Calculated properties

According to DFT-r2SCAN, the neutral point defect V_Sr in Sr2PtAuN in P4/mmm (supercell size: 30 atoms) has a largest displacement magnitude among host-lattice atoms of 0.243 angstrom.

According to DFT-HSE06, the (100) surface plane of tantalum diboride (TaB2) in I41/amd (9.5 Å thick layer) has a WF of 5.1 eV. Experimentally, TaB2 (P6/mmm) has a work function of 4.09 eV (298 K).

According to DFT-HSE06, In8As7Sb in P-4m2 has a computed largest E_g near the Fermi energy of 0.247 eV and a computed gap between the highest occupied and lowest unoccupied levels of 0.247 eV.

At the DFT-PBEsol level, MnNb2Ge in Ama2 (remark: doubtful) shows a ρ_calc of 8.812 g/cm^3.

At the vdW-DF-cx level, γ′-TaCo3 shows an electronic DOS in a window of about ±0.4 eV centered on the Fermi energy of 1.104 states/eV per atom.

According to GAM, the neutral point defect V_Ge (site 2 of 2) in Si2CGe in Pmc21 (supercell size: 32 atoms) has an electronic DOS in a window of about ±0.4 eV centered on the Fermi energy of 0.111 states/eV per atom.

According to MS0, the point defect Al_Mg (12-fold site) in Mg8LaZn4 in C2/m (1 out of 16) (remark: doubtful: it includes the strain energy of another functional's geometry) has a ΔE_sub of -0.2 eV.

At the r2SCAN+SOC level, Ca3LaPd4 in P4/mmm shows an electronic DOS in a window of about ±0.4 eV centered on the Fermi energy of 0.353 states/eV per atom.

According to DFT-r2SCAN, the neutral point defect V_Si (site 3 of 4) in ordered Sn0.1Si0.4Ge0.5 in Imm2 (supercell size: 30 atoms) has a computed largest E_g near the Fermi energy of 0.212 eV and a computed gap between the highest occupied and lowest unoccupied levels of 0.000 eV.

According to DFT-r2SCAN, Hf3Ta4C7 in Cm has a cell length a of 5.552 angstrom, a unit-cell parameter b of 3.204 angstrom and a unit cell dimension c of 18.42 angstrom.

According to rMS-RPBEl, Bi substituting for Ni (site 1 of 2) in Ni3V2O8 in Cmce (1 in 6) has a M_tot per cell of 9 Bohr magnetons and a maximum spin magnetic moment on a single atom of 1.561 Bohr magnetons.

At the DFT-r2SCAN level, Ga substituting for Ni (next to 6 Cu and 6 Ni) in Co2NiCu3 in P3m1 (25% Ga) shows an electronic DOS in a window of about ±0.4 eV centered on the Fermi energy of 0.648 states/eV per atom, a spin polarisation near the Fermi level of -53.42 %, a M_tot per cell of 15.65 Bohr magnetons and a maximum spin magnetic moment on a single atom of 1.877 Bohr magnetons.

According to r2SCAN+rVV10, CrNi7 in Fm-3m has an electronic DOS in a window of about ±0.4 eV centered on the Fermi energy of 1.201 states/eV per atom, a spin polarisation near the Fermi level of -27.42 % and a maximum spin magnetic moment on a single atom of 2.704 Bohr magnetons.

According to HSEsol, ordered Ga0.2Al0.8N(100) surface in I-4 (10.4 Å thick layer) has a computed lowest direct bandgap of 1.961 eV.

According to DFT-r2SCAN, a neutral He interstitial in K2AgCuF6 in I4/mmm (30-atom cell) has a largest displacement magnitude among host-lattice atoms of 0.246 angstrom.

At the DFT-PBEsol level, Ba3Sr2Ca(100) surface in Cmmm (9.9 Å thick layer) shows a surface energy of 0.4 J/m².